[DFT-HSE06] L12 Pd3Ti, +2.4% equibiaxial strain in (111), other strain components zero: theoretical band gap = 0.00 eV
[DFT-r2SCAN] monoclinic Ag3I2ClBr6 (space group C2/m, monoclinic): theoretical band gap = 0.60 eV
[GW (G0W0@HSE06)] tetragonal SnZrSr2O6 (space group P4/mmm, tetragonal): theoretical band gap = 5.11 eV
[DFT (LDA)] monoclinic In2AuAg3Ba3 (space group Cm, monoclinic), (100) plane strained biaxially by +1%: theoretical band gap = 0.00 eV
[DFT-HSE06] triclinic ordered SnCdSe0.25S0.25Te1.5 (space group P-1, triclinic), with the lattice vectors of Sn4Ge4SeSTe6: theoretical band gap = 0.00 eV
[GW (G0W0@PBE)] orthorhombic Al2InAs3 (space group Imm2, orthorhombic), +2% [001] uniaxial strain: theoretical band gap = 1.81 eV
[HSE12s+SOC] tetragonal AuPd2Pt (space group P4/mmm, tetragonal), +3% equibiaxial strain in (001), other strain components zero: theoretical band gap = 0.00 eV
[DFT-r2SCAN] tetragonal AlCu2Au (space group P4/mmm, tetragonal): theoretical band gap = 0.00 eV
[DFT-PBEsol] tetragonal PdRhCaGe2 (space group I-4m2, tetragonal): theoretical band gap = 0.00 eV
[DFT-PBEsol] tetragonal CdPb2SSe2 (space group I4mm, tetragonal), (001) plane strained biaxially by +0.8%: theoretical band gap = 0.00 eV
[r²SCAN0] delafossite CuAlO2 (space group R-3m), +2% uniaxial strain along [0001]: theoretical band gap = 4.27 eV
[DFT (LDA)] BaGa2Te4 (space group Cccm): theoretical band gap = 0.54 eV